{"formula": "Pt4Cu5", "sg": "I4/mmm", "case": "(001) surface, 5.7 Å film", "xc": "r²SCAN", "work function [eV]": 5.24}
{"formula": "Ni5Sc4Ca(101) surface", "sg": "P4/mmm", "case": "d_slab = 12.4 Å", "xc": "r²SCAN", "work function [eV]": 3.50}
{"formula": "AlPt5(100) surface", "sg": "C2/m", "case": "d_slab = 11.5 Å", "xc": "r²SCAN+SOC", "work function [eV]": 5.34}
{"formula": "CaSr2(110) surface", "sg": "I4/mmm", "case": "d_slab = 14.5 Å", "xc": "BEEF-vdW", "work function [eV]": 2.73}
{"formula": "HfTe4(110) surface", "sg": "P4/mcc", "case": "d_slab = 13.8 Å", "xc": "r²SCAN+rVV10", "work function [eV]": 4.57}
{"formula": "YMg2As2", "case": "film, in (11-20) orientation,, slab thickness of about 11 Å, indexed in the ordered cell, Mg atoms nearest the surface replaced with Al", "xc": "HSE06", "work function [eV]": 3.98}
{"formula": "Nb2Ti(110) surface", "sg": "I4/mmm", "case": "d_slab = 11.5 Å", "xc": "optB88-vdW", "work function [eV]": 4.13}
{"formula": "Mg2NbPd3", "sg": "P4/mmm", "case": "(110) surface, 8.2 Å film", "xc": "r²SCAN", "work function [eV]": 4.18}
{"formula": "Sn2Ta(101) surface", "sg": "I4/mcm", "case": "d_slab = 6.5 Å", "xc": "GGA-PBEsol", "remark": "doubtful: the cells may differ in a second way, such as a distortion that only some of them made, so their differences needn't come from the stated change", "work function [eV]": 4.32}
{"formula": "Pt2FeW(110) surface", "sg": "P4/mmm", "case": "d_slab = 7.7 Å", "xc": "r²SCAN", "work function [eV]": 4.90}
{"formula": "IrV5(010) surface", "sg": "Cmmm", "case": "d_slab = 6.2 Å", "xc": "LDA", "work function [eV]": 4.47}
{"formula": "GaZnPdRh", "case": "film, in (110) orientation,, around 8 angstroms thick, outermost gallium swapped out for aluminum", "xc": "HSE06", "work function [eV]": 4.78}
{"formula": "Ti2Si(10-10) surface", "sg": "P6_3/mmc", "case": "d_slab = 15.2 Å", "xc": "TASK", "work function [eV]": 3.81}
{"formula": "Sn2InPd3(110) surface", "sg": "Cmcm", "case": "d_slab = 12.2 Å", "xc": "SOGGA", "work function [eV]": 4.31}
{"formula": "ordered Hf0.5Zr0.5N(010) surface", "sg": "C2/m", "case": "d_slab = 6.3 Å", "xc": "GGA-PBEsol", "work function [eV]": 3.86}
{"formula": "Ga2RhSr6(10-10) surface", "sg": "P-62m", "case": "d_slab = 22.9 Å", "xc": "r²SCAN", "work function [eV]": 2.42}
{"formula": "PdPtHfMg(110) surface", "sg": "F-43m", "case": "d_slab = 11.4 Å", "xc": "GGA-PBEsol", "work function [eV]": 4.12}
{"formula": "Pt8Al", "sg": "I4/mmm", "case": "(100) surface, 8.3 Å film", "xc": "HSEsol", "work function [eV]": 5.32}
{"formula": "Hf2CSi(11-20) surface", "sg": "P6_3/mmc", "case": "d_slab = 6.5 Å", "xc": "GGA-PBEsol", "work function [eV]": 3.35}
{"formula": "FeMnCaSi2(100) surface", "sg": "I-4m2", "case": "d_slab = 7.7 Å", "xc": "BLYP", "work function [eV]": 3.06}
{"formula": "BiSnInMg", "case": "film, in (110) orientation,, slab thickness of about 7 Å, indexed in the ordered cell, In atoms nearest the surface replaced with Cd", "xc": "GGA-PBEsol", "work function [eV]": 4.12}
{"formula": "TaRuAu", "sg": "I4mm", "case": "(110) surface, 4.7 Å film", "xc": "r²SCAN", "work function [eV]": 4.85}
{"formula": "Al5AgTi4(110) surface", "sg": "P4/mmm", "case": "d_slab = 4.0 Å", "xc": "r²SCAN", "work function [eV]": 3.93}
{"formula": "AlAg2Te3(010) surface", "sg": "Cc", "case": "d_slab = 13.3 Å", "xc": "LDA", "work function [eV]": 5.51}
{"formula": "Cd2Pr", "case": "film, in (10-10) orientation,, around 9 angstroms thick, outermost cadmium swapped out for lithium", "xc": "MGGAC", "work function [eV]": 3.32}
{"formula": "ordered Hf0.8Zr0.2C(110) surface", "sg": "I4/m", "case": "d_slab = 15.5 Å", "xc": "HSE06", "work function [eV]": 3.92}
{"formula": "In2Pd4Ca", "case": "film, in (100) orientation,, slab thickness of about 12 Å, indexed in the ordered cell, Ca atoms nearest the surface replaced with Sr", "xc": "HSE06", "work function [eV]": 3.27}
{"formula": "Al3Zr2(100) surface", "sg": "Fdd2", "case": "d_slab = 9.6 Å", "xc": "LDA", "work function [eV]": 4.08}
{"formula": "Y3CTe", "sg": "Cmcm", "case": "(110) surface, 14.6 Å film", "xc": "SOGGA", "work function [eV]": 2.93}
{"formula": "BiAl2SbO8(100) surface", "sg": "Cmmm", "case": "d_slab = 9.6 Å", "xc": "r²SCAN+rVV10", "work function [eV]": 7.08}
{"formula": "Zn2AgPt2", "case": "film, in (100) orientation,, ~7 Å thick, indexed on the ordered crystal's axes", "xc": "HSE06", "work function [eV]": 4.57}
{"formula": "Al2Ag4Mg(0001) surface", "sg": "R-3m", "case": "d_slab = 6.9 Å", "xc": "HSE06", "work function [eV]": 3.61}